Formula; Case; Theory; Remark; Result
hydrogen-covered (110) surface of silicon; reaction SnCl2(g) + H* → SnHCl2* (insertion in a surface bond) at a surface Si atom, 1.25 nm² cell; r2SCAN+rVV10; not checked against measurements; "forward barrier from the adsorbed state 1.65 eV; E_TS relative to the separated reactants 1.07 eV; E_a (reverse) 1.54 eV; overall activation energy (maximum energy increase from any state to any later state) 1.65 eV"
clean Mo(110); "reaction Ta(NtBu)(NMe2)3 → C10H26N4Ta* + H* (by C-H scission; Ta(NtBu)(NMe2)3 = (tert-butylimido)tris(dimethylamido)tantalum), 1.12 nm² cell"; rev-vdW-DF2//r2SCAN+rVV10; "r2SCAN+rVV10 missed its lab check on barriers; crowded by its periodic images"; "activation energy E_a referenced to the adsorbed state 0.66 eV; TS energy relative to separated reactants -2.97 eV"
amorphous SiO2 with a surface OH concentration of 4.1 per nm²; "reaction O-H* + O-SiH2(NEt2)* → (O)2SiH2* + HNEt2 (later ligand exchange; following O-H* + SiH2(NEt2)2 → O-SiH2(NEt2)* + HNEt2; the grafted Si is bonded to one O of the surface), 1.45 nm² cell"; RPBE//r2SCAN+rVV10; "r2SCAN+rVV10 missed its lab check on barriers; may be largely strain; one patch of a glass that a learned potential made"; "activation energy 0.53 eV; barrier for the back reaction of the adsorbed products 0.57 eV; effective energy barrier including the desorption step (largest climb from any state to any later state) 0.53 eV"
GaN(10-10), with one OH on each top Ga and one H on each top N; etch step *Ga + *OH + HF(g) + H2O(g) → *Ga-F + H2O(g) + H2O(g) (HF turning OH into H2O, with H2O as the proton's relay), 0.99 nm² cell; r2SCAN+rVV10; not checked against measurements; "forward barrier from the adsorbed state 0.24 eV; barrier height relative to the separated reactants -1.14 eV; transition-state energy relative to the adsorbed products 0.32 eV; overall E_a (max. rise from any state to a later one, incl. desorption) 1.21 eV"
bare TiN(100); "reaction [C5H4N]* + Mo(PhEt)2 → [C5H4N]Mo(PhEt)* + PhEt (Mo(PhEt)2 = bis(ethylbenzene)molybdenum) at a full inhibitor layer of pyridine (bound by pyridine → C5H4N* + ½ H2; 4.5 per nm²), less one molecule per cell,, 1.78 nm² cell"; optB88-vdW//r2SCAN+rVV10; "not checked against measurements; from a constrained structure, not a true saddle"; activation energy E_a referenced to the adsorbed state 2.56 eV
clean (001) surface of germanium with 2×1 periodicity; reaction Si (adatom) + Ge (top layer) → Si (top layer) + Ge (adatom) (an adatom's exchange into the top layer), 2.56 nm² cell; RPBE//r2SCAN+rVV10; not checked against measurements; "activation energy 0.67 eV; energy barrier of the reverse step 0.87 eV"
clean Cu(111); "reaction RuCp2 → C10H9Ru* + H* (by C-H scission; RuCp2 = bis(cyclopentadienyl)ruthenium), 0.88 nm² cell"; RPBE//r2SCAN+rVV10; r2SCAN+rVV10 missed its lab check on barriers; "activation energy E_a referenced to the adsorbed state 1.40 eV; TS energy relative to separated reactants 1.85 eV"
bare NiSi(010), in the setting Pnma, whose b is the shortest axis; "reaction Ru(tmm)(CO)3 → Ru(tmm)(CO)2* + CO* (with further changes of bonds; Ru(tmm)(CO)3 = tricarbonyl(trimethylenemethane)ruthenium), 1.13 nm² cell"; r2SCAN+rVV10; "this method missed its lab check on barriers; a lower, reacted state exists; the adsorbed molecule has a nearly broken bond; the slab has a lower form"; activation energy E_a referenced to the adsorbed state 0.51 eV